Relaxed structures from a DFT study of La on C's site in SiC (P63mc)

They can include metastable forms and reference structures, such as a clean host or a free molecule. Learned potentials proposed many of the starting structures, and made any amorphous part.

A periodic cell (C47LaSi48, charge +2, net moment 3 μB), relaxed in DD-RSH-CAM with forces of up to 0.35 eV/Å left:
96
Lattice="0 0 10.0772 9.2335 5.3309 0 0 10.6619 0" pbc="T T T"
Si 0.008 5.338 0.002
Si 3.091 5.346 0.013
Si 1.551 7.982 0.011
Si 4.601 8.003 0.008
Si 3.088 10.665 0.002
Si 6.149 10.68 0.011
Si 4.637 13.332 0.013
Si 7.693 13.31 0.008
Si 0.052 1.807 1.55
C 1.604 2.703 1.869
C 0.005 5.327 1.89
C 3.083 5.34 1.896
C 6.147 5.326 1.893
C 1.539 7.994 1.895
C 4.606 8.008 1.892
C 7.667 8.004 1.855
C 3.077 10.668 1.89
C 6.153 10.664 1.895
C 4.627 13.327 1.896
C 7.699 13.313 1.892
C 9.226 15.965 1.854
Si 4.607 4.437 2.522
Si 1.548 4.463 2.527
Si 0.004 7.1 2.518
Si 3.076 7.108 2.523
Si 6.118 7.101 2.489
Si 1.552 9.766 2.496
Si 4.612 9.781 2.518
Si 7.695 9.789 2.496
Si 3.1 12.437 2.527
Si 6.155 12.438 2.523
Si 7.67 15.076 2.489
La 8.733 6.821 4.059
C 4.619 4.444 4.413
C 1.569 4.482 4.418
C 0.004 7.088 4.406
C 3.084 7.101 4.411
C 6.121 7.099 4.41
C 1.574 9.774 4.389
C 4.602 9.787 4.406
C 7.713 9.804 4.389
C 3.127 12.445 4.418
C 6.154 12.448 4.411
C 7.67 15.08 4.41
Si 0.024 5.326 5.048
Si 3.1 5.344 5.049
Si 1.559 7.938 5.045
Si 3.085 10.684 5.048
Si 6.116 10.708 5.045
Si 4.64 13.339 5.049
Si 1.693 2.754 5.146
Si 6.122 5.311 5.069
Si 4.559 8.022 5.058
Si 7.689 13.265 5.058
Si 7.021 8.421 5.364
Si 0.031 9.866 5.364
C 0.003 5.333 6.927
C 3.089 5.339 6.931
C 6.149 5.327 6.934
C 1.554 7.983 6.939
C 4.599 7.996 6.946
C 3.081 10.663 6.927
C 6.151 10.682 6.939
C 4.63 13.333 6.93
C 7.685 13.312 6.946
C 0.004 0.008 7
C 1.585 2.692 7.011
C 7.703 7.996 7.001
Si 0.026 3.573 7.562
Si 3.124 3.581 7.58
Si 1.552 6.208 7.571
Si 4.61 6.227 7.575
Si 7.672 6.206 7.565
Si 0.004 8.818 7.608
Si 3.071 8.888 7.577
Si 6.1 8.921 7.608
Si 7.694 11.543 7.577
Si 1.569 11.563 7.561
Si 4.614 11.567 7.571
Si 6.159 14.206 7.575
C 0.01 3.574 9.444
C 7.678 6.209 9.438
C 1.561 11.549 9.445
C 3.139 3.589 9.454
C 1.549 6.213 9.462
C 4.624 6.233 9.464
C 0.006 8.84 9.469
C 3.071 8.891 9.465
C 6.12 8.913 9.469
C 7.697 11.542 9.465
C 4.617 11.562 9.461
C 6.171 14.215 9.464
Si 1.606 2.704 9.989
Si 7.66 8.017 9.993
Si 0 10.622 9.993
Si 6.146 5.325 10.075

A periodic cell (C47LaSi48, charge +5, net moment 2 μB), relaxed in DD-RSH-CAM with forces of up to 0.11 eV/Å left:
96
Lattice="0 0 10.0772 9.2335 5.3309 0 0 10.6619 0" pbc="T T T"
Si 0.002 5.34 0.003
Si 3.09 5.348 0.013
Si 6.146 5.316 0.006
Si 1.552 7.968 0.009
Si 4.589 7.986 0.014
Si 3.086 10.648 0.007
Si 6.144 10.678 0.012
Si 4.647 13.316 0.014
Si 7.684 13.298 0.01
Si 0.003 1.704 1.597
C 1.536 2.657 1.866
C 0.002 5.329 1.899
C 3.086 5.321 1.896
C 6.154 5.32 1.895
C 1.54 7.983 1.891
C 4.614 7.99 1.896
C 7.699 7.986 1.868
C 3.076 10.654 1.896
C 6.146 10.652 1.895
C 4.619 13.322 1.896
C 7.694 13.313 1.892
C 9.232 15.931 1.862
Si 4.619 4.432 2.518
Si 1.547 4.466 2.485
Si 0 7.108 2.518
Si 3.073 7.1 2.508
Si 6.13 7.085 2.493
Si 1.561 9.745 2.505
Si 4.611 9.763 2.519
Si 7.686 9.801 2.484
Si 3.1 12.418 2.492
Si 6.158 12.431 2.508
Si 7.669 15.075 2.505
La 9.192 7.554 4.178
C 1.54 4.424 4.419
C 4.628 4.443 4.417
C 0.002 7.092 4.413
C 3.057 7.098 4.398
C 6.135 7.084 4.397
C 1.564 9.743 4.404
C 4.601 9.775 4.414
C 7.698 9.768 4.414
C 3.107 12.418 4.401
C 6.177 12.429 4.398
C 7.674 15.079 4.405
Si 4.528 8.004 5.045
Si 4.715 13.336 5.042
Si 6.159 5.319 5.067
Si -0.001 5.356 5.081
Si 3.135 5.381 5.052
Si 1.54 7.953 5.052
Si 3.079 10.646 5.067
Si 6.104 10.708 5.055
Si 7.699 13.283 5.052
Si 0.005 10.271 5.202
Si 2.236 3.012 5.354
Si 6.956 8.379 5.375
C 0 5.335 6.942
C 3.083 5.332 6.933
C 6.155 5.326 6.938
C 1.542 7.981 6.927
C 4.602 7.988 6.933
C 3.079 10.656 6.938
C 6.149 10.67 6.938
C 4.624 13.322 6.928
C 7.692 13.314 6.927
C 1.538 2.66 6.979
C 7.702 7.988 6.982
C 0 10.63 6.995
Si 0.001 3.586 7.569
Si 3.153 3.593 7.631
Si 1.547 6.217 7.578
Si 4.624 6.221 7.578
Si 7.681 6.193 7.565
Si 0.001 8.815 7.585
Si 3.064 8.877 7.576
Si 6.085 8.921 7.626
Si 1.556 11.523 7.565
Si 7.688 11.55 7.579
Si 4.611 11.552 7.579
Si 6.172 14.209 7.574
C 0.003 3.55 9.456
C 3.124 3.571 9.48
C 1.547 6.201 9.462
C 4.625 6.22 9.463
C 7.699 6.211 9.461
C 0.002 8.811 9.453
C 3.068 8.88 9.461
C 6.114 8.902 9.48
C 1.535 11.545 9.46
C 7.69 11.532 9.463
C 4.609 11.551 9.464
C 6.168 14.209 9.46
Si 1.592 2.693 9.978
Si 7.642 8.023 9.978
Si -0.001 10.565 9.961
